First-principles data

* baddeleyite-type hafnium dioxide, Sr_Hf-Cuᵢ pair, charge +2, spin 1/2, about C1 symmetry, nucleus: Hf with 7 O at 2.01 to 2.33 Å, 2.08 Å from the atom with the most spin: PBEsol on HSE06 geometries (remark: the isotropic part lacks core polarization) Hf-177 isotropic HFCC -20.1 MHz, axial part (A∥ − A_iso)/2 of the ¹⁷⁷Hf hyperfine tensor -0.73 MHz